Calculated properties

Q: What does PBEsol on HSE06 geometries give for an O vacancy with 2 Al in place of Hf and Zr beside it (charge -2; 1.0 Å into the orthorhombic Hf0.5Zr0.5O2 from the interface; nearest its centre are O at 1.9 Å, Si at 1.9 Å and Al at 2.0 Å) in a stack of layer of (100)-oriented o-Hf₀.₅Zr₀.₅O₂ with an amorphous SiO₂ underlayer (remark: atoms' shifts narrowly missed their lab check; one small model of the interface; the alloy is an ordered stand-in)?
A: The initial-state O 1s binding-energy shift caused by the defect (one atom 3.6 Å from the defect's centre) is -0.91 eV, the initial-state Zr 3d binding-energy shift caused by the defect (one atom 3.7 Å from the defect's centre) is -0.17 eV, the initial-state Si 2p binding-energy shift caused by the defect (one atom 3.7 Å from the defect's centre) is -0.33 eV, the initial-state O 1s binding-energy shift caused by the defect (one atom 3.7 Å from the defect's centre) is -0.63 eV, the initial-state O 1s binding-energy shift caused by the defect (one atom 4.4 Å from the defect's centre, the lower in value of 2 sorts there) is -0.58 eV and the initial-state O 1s binding-energy shift caused by the defect (one atom 4.4 Å from the defect's centre, the higher in value of 2 sorts there) is -0.23 eV.

Task: estimate the PBEsol on HSE06 geometries result for an O vacancy with added N (charge -1; 0.3 Å into the monoclinic HfO2 from the interface; nearest its centre are N at 0.0 Å, Si at 1.7 Å and Hf at 2.1 Å) in a stack of m-HfO₂(001) on a-SiO₂ (remark: atoms' shifts narrowly missed their lab check; one small model of the interface).
Answer: initial-state O 1s binding-energy shift caused by the defect (one atom 2.9 Å from the defect's centre) -0.37 eV, initial-state O 1s binding-energy shift caused by the defect (one atom 3.0 Å from the defect's centre, the lower in value of 2 sorts there) -0.61 eV, initial-state O 1s binding-energy shift caused by the defect (one atom 3.0 Å from the defect's centre, the higher in value of 2 sorts there) -0.34 eV, initial-state O 1s binding-energy shift caused by the defect (one atom 3.1 Å from the defect's centre) -0.32 eV, initial-state O 1s binding-energy shift caused by the defect (one atom 3.2 Å from the defect's centre) -0.25 eV and initial-state O 1s binding-energy shift caused by the defect (one atom 3.3 Å from the defect's centre) -0.36 eV

Task: estimate the PBEsol on HSE06 geometries result for interstitial H (charge -1; 1.2 Å into the amorphous SiO2 from the interface; nearest its centre are H at 0.0 Å, O at 1.0 Å and C at 1.7 Å) in a stack of SiO2 on 4H-SiC(1-100) (remark: atoms' shifts narrowly missed their lab check; one small model of the interface; its carriers may lie in a trap of the stack's own; the H stays a proton, with its electrons on the stack's own atoms).
Answer: initial-state O 1s binding-energy shift caused by the defect (one atom 2.9 Å from the defect's centre) -0.41 eV, initial-state C 1s binding-energy shift caused by the defect (one atom 3.0 Å from the defect's centre) -0.50 eV, initial-state Si 2p binding-energy shift caused by the defect (one atom 3.0 Å from the defect's centre) -0.91 eV, initial-state O 1s binding-energy shift caused by the defect (one atom 3.1 Å from the defect's centre) -0.78 eV, initial-state Si 2p binding-energy shift caused by the defect (one atom 3.3 Å from the defect's centre) -0.62 eV and initial-state O 1s binding-energy shift caused by the defect (one atom 3.4 Å from the defect's centre, the lower in value of 2 sorts there) -0.82 eV

Q: What does PBEsol on HSE06 geometries give for interstitial O (charge 0; 3.2 Å into the amorphous InGaZnO4 from the interface; nearest its centre are O at 0.0 Å, O at 1.5 Å and In at 2.2 Å) in a stack of amorphous SiO₂ on an amorphous InGaZnO₄ substrate (remark: atoms' shifts narrowly missed their lab check; one small model of the interface; includes a wider rearrangement of the stack)?
A: The initial-state O 1s binding-energy shift caused by the defect (one atom 3.2 Å from the defect's centre, the higher in value of 2 sorts there) is -0.14 eV, the initial-state O 1s binding-energy shift caused by the defect (one atom 3.3 Å from the defect's centre) is -0.31 eV, the initial-state Ga 2p binding-energy shift caused by the defect (one atom 3.3 Å from the defect's centre, the lower in value of 2 sorts there) is -0.15 eV and the initial-state Ga 2p binding-energy shift caused by the defect (one atom 3.3 Å from the defect's centre, the higher in value of 2 sorts there) is 0.00 eV.